Simulation summary

orthorhombic La₂RuN₃(0 0 1) slab [Immm, no. 71] by r²SCAN => work function Φ 2.48 eV
monoclinic Ca₂TaWO₆(0 1 0) slab [P2₁/c, no. 14] by r²SCAN => surface energy per unit area 1.44 J/m2
Ti3NbGe2 [P63/mcm] by r²SCAN => total magnetic moment per atom 0.00 Bohr magnetons per atom
monoclinic Mg₂Ga₂O₅ [C2/m, no. 12], spin-paired calculation by r²SCAN => calculated band gap E_g 3.89 eV
orthorhombic FeGa₂S₅ [Pmn2₁, no. 31] by r2SCAN+rVV10 => calculated band gap E_g 1.26 eV
monoclinic SnNbSe₄ [P2/m, no. 10] by optB86b-vdW => mean atomic volume 23.9 Å^3/atom
rhombohedral Al₆WO₁₂ [R3̄, no. 148] by HSE => mean atomic volume 8.8 Å^3/atom
orthorhombic Ti₃Nb₂Fe₃Ru₂Sb₅ [Imm2, no. 44] by GGA-PBEsol (remark: the magnetic order is undecided) => total magnetic moment per atom 0.14 Bohr magnetons per atom
hexagonal V₃Te₂Se [P6₃/mmc, no. 194] by r2SCAN+rVV10 => calculated minimum direct energy gap 1.24 eV
trigonal Ni₉N [P321, no. 150] by r²SCAN => mean atomic volume 10.2 Å^3/atom
monoclinic NiMo₂O₇ [P2₁/c, no. 14] by r2SCAN+U+rVV10 => E_form -1.75 eV atom⁻¹
orthorhombic BaAu₂SnS₄ [Pban, no. 50] by HSE => calculated band gap E_g 2.45 eV
monoclinic Sc₂Mn₃Co [C2/m, no. 12] by r²SCAN => G 61 GPa, modulus of elasticity 148 GPa
monoclinic Li₂CuFeO₄ [P2/c, no. 13] by r2SCAN+U => G 64 GPa, modulus of elasticity 162 GPa
hexagonal Co₂RhBi₃ [P6₃/mcm, no. 193], double counting: fixed, kelvin: 600 by PBEsol+DMFT at 600 K with a fixed double counting, paramagnetic => energy gap from paramagnetic DMFT 0.0 eV, ratio of the DMFT effective mass to the band mass 1.60, γ per formula unit (DMFT) 22.1 mJ/(mol K²), largest dynamically screened local magnetic moment along a single axis in the paramagnetic phase (DMFT) 0.47 Bohr magnetons, largest single-axis instantaneous local moment from dynamical mean-field theory 1.48 Bohr magnetons
tetragonal Pd₂VO₆ [P4₂/mnm, no. 136] by HSE => calculated band gap E_g 1.25 eV
cubic CaCu₃Tc₄O₁₂ [Im3̄, no. 204] by r2SCAN+U+rVV10 => density 6.47 g/cm3, energy relative to competing phases -18 meV per atom
tetragonal CuCoSe₂ [P4̄2m, no. 111] by r²SCAN => E_form -0.25 eV atom⁻¹
tetragonal La₉Co₂Bi₉(1 1 0) slab [I4/mmm, no. 139] by r²SCAN => surface energy per unit area 0.49 J/m2
alpha-As₂Se₃ by the RPA on two polymorphs => RPA correction to the energy relative to the starting structure 0.0 meV per atom, RPA relative energy (starting structure as zero) 0.0 meV per atom
rhombohedral In₂Sb₂S [R3̄m, no. 166] by rev-vdW-DF2 => total magnetic moment per atom 0.00 Bohr magnetons per atom
RaMn2N2 [P-3m1] by r²SCAN => max. atomic moment 3.40 Bohr magnetons, μ_0M 0.00 T, Fermi-level spin polarization magnitude 0.00 %, ferromagnetic stabilization energy relative to the lowest competing magnetic order -481 meV per magnetic atom
Sr3Al3TaSi2O14 [P321] by G₀W₀@r2SCAN, before the exciton => calculated G₀W₀ quasiparticle gap (excitonic effects neglected) 7.53 eV
rhombohedral InMoO₃ [R3c, no. 161], start: HSE06 by spin-polarised G₀W₀@HSE06 => onset of empty d states above E_C in HSE06-based G0W0 1.86 eV
hexagonal Re₃IrN [P6̄m2, no. 187] by r²SCAN => density 20.16 g/cm3, energy relative to competing phases 127 meV per atom, crystal binding energy relative to isolated atoms 6.97 eV atom⁻¹, DOS at the Fermi level 0.54 per eV per atom
cubic Mn₃Ni₂₄AlGe₄ [Pm3̄m, no. 221] by r²SCAN => mean atomic volume 11.1 Å^3/atom
tetragonal VCuSi [P4/nmm, no. 129] by r²SCAN => density 6.30 g/cm3, energy relative to competing phases 60 meV per atom, crystal binding energy relative to isolated atoms 4.73 eV atom⁻¹, DOS at the Fermi level 0.19 per eV per atom
monoclinic Ti₄VGa [P2₁/m, no. 11] by r²SCAN => G 49.6 GPa, modulus of elasticity 130 GPa
cubic Cu₃NbO₄ [I23, no. 197] by r²SCAN => density 5.44 g/cm3, energy relative to competing phases 116 meV per atom, crystal binding energy relative to isolated atoms 5.12 eV atom⁻¹
cubic Hf₂MnIr [Fm3̄m, no. 225] by r²SCAN => incompressibility 203 GPa
monoclinic GeWO₅ [Cc, no. 9] by r2SCAN+rVV10 => mean atomic volume 12.9 Å^3/atom
cubic Ta₂V₆Ru₁₆ZnGe₇ [Fm3̄m, no. 225] by r²SCAN => density 10.83 g/cm3, energy relative to competing phases -1 meV per atom, crystal binding energy relative to isolated atoms 5.84 eV atom⁻¹, DOS at the Fermi level 0.15 per eV per atom